compound  case  method  remark  result
gas-phase dissociation Zr(SiH3)(NMe2)3⁺ → Zr(SiH3)(NMe2)2 + NMe2⁺ (rearranged)  -  ωB97M-V//ωB97X-D3(BJ)  not checked against measurements  energy of dissociation at 0 K 2.51 eV
bare Pt(111)  ordered monolayer of the alcohol C10H5F17O (R-OH → RO* + ½ H2, R = 1H,1H,2H,2H-perfluorodecyl)  BEEF-vdW on rev-vdW-DF2 geometries  not checked against measurements; a small difference, which magnifies errors  reaction energy ΔE_r per molecule inserted into the monolayer (from 2.50 to 3.00 molecules/nm², negative if downhill) 0.7 eV; reaction energy ΔE_r per molecule inserted into the monolayer (from 3.00 to 3.75 molecules/nm², negative if downhill) 0.0 eV
polar orthorhombic (Pca21) HfO2 with Y on 9.38% of the cation sites and V on 9.38% of the cation sites  stress-free, one quasi-random Hf26Y3V3O64 cell, uniform polarization reversal with oxygen crossing the cation planes, through Pbcm  HSE06 on r2SCAN+rVV10 geometries  -  calculated E_g (at the transition state) 3.20 eV
amorphous In-Ga-Zn oxide (In:Ga:Zn = 1:1:2)  H atom (neighbours Zn at 1.76 Å (which has 4 O), Zn at 1.77 Å (4 O); nearest O at 2.50 and 2.52 Å) at interstitial H (charge -1; as H on metal; nearest metals Zn at 1.8 Å, Zn at 1.8 Å, Zn at 2.5 Å, Zn at 2.7 Å and In at 3.0 Å)  r²SCAN  such values missed their lab check, which had only other elements; a learned potential made the glass; usually not the lowest form at this charge  ²H quadrupole coupling C_Q (eQV_zz/h) -0.031 MHz; asymmetry parameter η of the electric field gradient tensor 0.77